crystal & symmetry & case & theory & density of states within about 0.4 eV of the Fermi level [states/eV per atom] \\
\hline
Mg$_2$Cu & #70 & +2% axial strain in the [010] direction & LAK & 0.315 \\